H_i near the nitrided SiO2/4H-SiC(11-20) interface, depth 3.7 Å on the 4H-SiC side of interface 1, 1-C/1-Si bonded at q = +1, 3-fold Si bonded at q = -1 by hybrid DFT (HSE06) (remark: one site in one model; a metastable level; this method missed its lab check) -> transition level above valence band of 4H-SiC (+1/0) 2.49 eV, transition level below conduction band of 4H-SiC (+1/0) 0.65 eV, transition level above valence band of amorphous SiO2 (+1/0) 5.02 eV, transition level below conduction band of amorphous SiO2 (+1/0) 2.45 eV, transition level above valence band of 4H-SiC (0/-1) 1.26 eV, transition level below conduction band of 4H-SiC (0/-1) 1.88 eV